Calculated properties

## As dangling bond backed by one each of Al, Ga and In, with an O atom added, near the interface of Al₂O₃ on As-terminated In₀.₅Ga₀.₅As(001), 0.8 Å into the In0.5Ga0.5As from interface 2, the lower As-terminated (001) face of In0.5Ga0.5As against Al2O3
HSE06 results
remark: one site in one model; shallow levels aren't counted; a lower structure may be missing; the passivant also bonds to other atoms
stable charge with the Fermi level at the VBM of In0.5Ga0.5As: 1 e
stable charge with the Fermi level at the CBM of In0.5Ga0.5As: -1 e